Simulation summary

* fcc Cu Σ5(210)[001] symmetric tilt grain boundary with substitutional Mo, 1 Mo/(0.14 nm² GB), tension ⊥ GB, T = 0 K, fixed lateral cell, 30-site bicrystal, min. width 3.6 Å, GB–GB distance 12 Å, ε vs. clean bicrystal length, tension > 0: RPBE normal traction at 0% strain -2.5 GPa, normal traction at 3% strain 2.6 GPa, normal traction at 6% strain 6.9 GPa, normal traction at 9% strain 10.3 GPa, normal traction at 12% strain 12.7 GPa, normal traction at 15% strain 14.3 GPa